Simulation summary

Ta<sub>5</sub>W<sub>3</sub> in Im-3m, cubic was studied in LDA, where its density of states within about 0.4 eV of the Fermi level equals 0.906 states/eV per atom.
CuIr in P4/mmm, tetragonal was studied in PBE, where its resistivity times mean free path, ρλ (along c) equals 5.904 10⁻¹⁶ Ω m².
Within PBEsol, a cadmium dopant on a bismuth site in a sheet of BiSbSeTe<sub>2</sub> (1/4 substitution) (remark: doubtful) is found to have a work function of 5.24 eV.
ordered In<sub>0.25</sub>Ga<sub>0.75</sub>Se<sub>0.75</sub>S<sub>0.25</sub> in P3m1, trigonal was studied in HSE06@PBE, where its calculated widest gap near the Fermi level equals 1.407 eV and its calculated gap between filled and empty levels equals 1.407 eV.
Within PBE+D3(BJ), a sheet of WMoS4 in Pm (2 layers) (remark: doubtful) is found to have an ionization potential of 5.36 eV.
Within LDA, In2AlGaN4 in Pm is found to have a hole mass (harmonic mean over directions) of 0.356 m_e, a highest zone-centre vibration of the computed cell of 698.5 cm⁻¹ and an energy of mixing from InGaN2 and InAlN2 in the Pmc21 structure of 1.696 meV/atom.
A neutral platinum-on-aluminum antisite defect in W<sub>2</sub>PtCuAl<sub>8</sub> in P4/mmm, tetragonal (24-atom supercell, referenced to the pure elements) was studied in MACE-MPA-0 (machine-learned potential), where its formation energy equals -0.21 eV.
A neutral thallium-on-palladium antisite defect (12-fold site) in Pd<sub>5</sub>TlAs in P4/mmm, tetragonal (supercell size: 28 atoms) was studied in PBE, where its density of states within about 0.4 eV of the Fermi level equals 0.304 states/eV per atom.